First-principles data

crystal  symmetry  method  remark  energy of formation [eV per atom]
SnLa3O  #221  HSE  doubtful: it includes the strain energy of another functional's geometry  -1.60
Tl2Ga3P3S3  Pm  HSE  -  -0.35
WV2Ge2Si4  #21  GGA-PBEsol  -  -0.39
Ni4YSi  #65  optB88-vdW  doubtful: it includes the strain energy of another functional's geometry  -0.60
Mn4Fe  #87  RPA@PBEsol  not the ground state; doubtful: it includes the strain energy of another functional's geometry  0.11
NbAgGa2  P4/mmm  GGA-PBEsol  -  -0.22
NiCuH3  #221  GGA-PBEsol  -  0.12
TaSb2  P4/nmm  r²SCAN  -  0.20
TiHfC  #69  HSE  -  -0.24
RuTiAs  #189  HSE  -  -0.90
Ag2LiSi  #225  HSE  -  -0.09
PtCa2LaBa  #123  PET-OMat-S (machine-learned potential)  -  -0.47
AuAgIr2Lu4C2  #139  PBEsol+SOC  -  -0.62
Ta2S5  Cmmm  GGA-PBEsol  -  -0.67
TaVMg2N4  #10  r²SCAN  -  -1.27
NiZnHf  #107  GGA-PBEsol  -  -0.29